amorphous TiO$_2$ with 4.1×10¹⁴ OH/cm², reaction [C6H6N]* + MoO2Cl2 → Cl* + [C6H6N]MoO2Cl at a full inhibitor layer of aniline (bound by aniline + OH* → C6H6N* + H2O; 2.7 per nm²), less one molecule per cell,, 1.46 nm² of surface per supercell by optB88-vdW//r2SCAN+rVV10 (remark: not checked against measurements; one patch of a glass that a learned potential made) → reaction energy from the separated reactants to the adsorbed products -1.35 eV
dissociation of adsorbed SiH$_3$Cl into SiH$_3$* and Cl* on Si-terminated TaSi$_2$(10-12) by RPBE//rev-vdW-DF2 (remark: not checked against measurements) → reaction energy relative to isolated adsorbed species, without coadsorbate interactions -0.40 eV
otherwise bare Si(001)-(2×1), reaction AsH2* → AsH* + H* (decomposition of an adsorbed fragment; the group's H moves to a surface Si atom that is two bonds from its site, and its As atom bonds to a surface Si atom that is two bonds from its site) at the two atoms of one dimer (Si-AsH2 and Si-H), slab model with a 2.36 nm² lateral cell by HSE06-D3(BJ)//r2SCAN+rVV10 (remark: not checked against measurements; a bare dimer is flat rather than buckled in some state; its electronic state is in doubt) → energy change of the reaction -0.58 eV
the reaction SiI4* → SiI3* + I* on Si-terminated tetragonal MoSi2(112) by rev-vdW-DF2 (remark: not checked against measurements; an adsorbate has partly split) → reaction energy relative to isolated adsorbed species, without coadsorbate interactions -0.43 eV
dissociation step *CHCHO → *HCO + *CH on the (111) facet of Cu by rev-vdW-DF2 (remark: not checked against measurements) → reaction energy relative to isolated adsorbed species, without coadsorbate interactions 1.79 eV
CCHCHC* → CHCHC* + C* on the Si-terminated C49-TiSi$_2$(021) surface (a < c < b) by RPBE//rev-vdW-DF2 (remark: not checked against measurements) → reaction energy relative to isolated adsorbed species, without coadsorbate interactions -0.29 eV
dissociation of adsorbed Al(CH$_3$)$_2$F into adsorbed Al(CH$_3$)$_2$ and F on the Al/Ir-terminated IrAl(110) surface by r2SCAN+rVV10//rev-vdW-DF2 (remark: this method puts whole depositions too far uphill) → reaction energy relative to isolated adsorbed species, without coadsorbate interactions 1.15 eV
reaction NH$_2$* + O* → NH* + OH* on the Mo(110) surface by rev-vdW-DF2 (remark: not checked against measurements) → reaction energy relative to isolated adsorbed species, without coadsorbate interactions 0.20 eV
reaction Ru(CH$_2$CHCHCH$_2$)(CO)$_3$* + O* → Ru(CH$_2$CHCHCH)(CO)$_3$* + OH* on the Ru(0001) surface by rev-vdW-DF2 (remark: this method puts whole depositions too far uphill) → reaction energy relative to isolated adsorbed species, without coadsorbate interactions 0.41 eV
surface step H$_2$* + Cl* → HCl* + H* over Al-terminated Al$_3$Ti(110) by rev-vdW-DF2 (remark: not checked against measurements) → reaction energy relative to isolated adsorbed species, without coadsorbate interactions 1.07 eV
reaction Rh(Me-amd)* + H* → Rh* + HMe-amd* on Al/Rh-terminated RhAl(110), HMe-amd: N,N'-dimethylacetamidine, Me-amd: N,N'-dimethylacetamidinate by r2SCAN+rVV10//rev-vdW-DF2 (remark: this method puts whole depositions too far uphill) → reaction energy relative to isolated adsorbed species, without coadsorbate interactions 0.50 eV
elementary step *N(CH$_3$)$_2$ + *HCOOH → *HN(CH$_3$)$_2$ + *HCOO on the W(110) surface by r2SCAN+rVV10//rev-vdW-DF2 (remark: not checked against measurements) → reaction energy relative to isolated adsorbed species, without coadsorbate interactions -0.37 eV
organosilicate glass (SiCOH) with two methyl groups to three Si (modelled as Si27C18O45H54), reaction Si-CH3 + H2S → Si-SH + CH4 of one molecule with one Si-CH3 bond, at one 1.83 Å bond picked for a low transition state, with the attacked Si bonded to 3 O and 1 C, and the leaving C to 3 H and 1 Si at angles of 111°, 111° and 111° to the bond by PBE0-D3(BJ) on r2SCAN+rVV10 geometries (remark: the same calculation in r2SCAN+rVV10 missed its lab check on reaction energies; the glass is a bond-switching model) → energy change on reaction (starting from the free gas and the empty glass, by-product lost to the gas phase, negative if energetically favoured) -0.64 eV
amorphous HfO$_2$ with 6.7×10¹⁴ OH/cm², reaction butanal → C4H7O* + H* (as an enolate), 1.19 nm² of surface per supercell by r2SCAN+rVV10 (remark: not checked against measurements; one patch of a glass that a learned potential made) → ΔE$_{rxn}$ (separated reactants → adsorbed products, surface annealed) -0.99 eV
amorphous SiO$_2$ with 4.1×10¹⁴ OH/cm², reaction [C4H7O2]* + HfCl4 → Cl* + [C4H7O2]HfCl3 at a full inhibitor layer of butanoic acid (bound by nPrCOOH + OH* → C4H7O2* + H2O; 3.4 per nm²), 1.45 nm² of surface per supercell by ωB97M-V//r2SCAN+rVV10 (remark: not checked against measurements; one patch of a glass that a learned potential made; the separated products may be too high; the slab has a lower form) → reaction energy from the separated reactants to the separated products 0.47 eV
dissociation of CH$_3$C(CH$_3$)NH* into CH$_3$C(CH$_3$)N* and H* on N-terminated ε-TaN(10-11) by RPBE//rev-vdW-DF2 (remark: not checked against measurements) → reaction energy relative to isolated adsorbed species, without coadsorbate interactions -0.64 eV